At the PET-MAD-S 1.6 (machine-learned potential) level, As substituting for Se (As_Se) (next to 1 Nb and 2 Ti) in a sheet of Nb2TiSe6 (1/18 substitution) shows a substitution energy of 1.4 eV.

According to r2SCAN+rVV10, Pb substituting for Li (Pb_Li) in LiScTi2O6 (space group #26) (1/4 substitution) (remark: doubtful: it includes the strain energy of another functional's geometry) has a substitution energy of 4.3 eV.

According to r2SCAN+rVV10, Pb substituting for Bi (Pb_Bi) in Pd3Bi2MnO8 (space group #2) (1/4 substitution) (remark: doubtful: it includes the strain energy of another functional's geometry) has a substitution energy of -0.2 eV.

At the r²SCAN level, Pb substituting for Sn in Ta3Sn (space group P4/mmm) (1 in 8) shows a substitution energy of 1.1 eV.